According to r2SCAN, a Ga dangling bond (backed by two As and one O) near the interface of Al2O3 on cation-terminated In0.5Ga0.5As(001) (0.5 Å into the In0.5Ga0.5As from interface 1, the upper cation-terminated (001) face of In0.5Ga0.5As against Al2O3, total charge 0, reaction: Ga• + H2 → Ga-H + H) (remark: one path at one site in one model; not checked against measurements) has a reaction energy ΔEr with non-interacting reactants and non-interacting products of 1.56 eV. According to LC-ωPBE, a threefold-coordinated Si atom (O_3≡Si•) near the interface of SiO₂ on polar 4H-SiC faces (4.6 Å into the amorphous SiO2 from interface 1, the Si face, (0001), of 4H-SiC against SiO2, total charge 0, reaction: Si• + HF → Si-F + H) (remark: one path at one site in one model; an end point may not be fully relaxed; not checked against measurements) has a reaction energy ΔEr with non-interacting reactants and non-interacting products of -1.01 eV.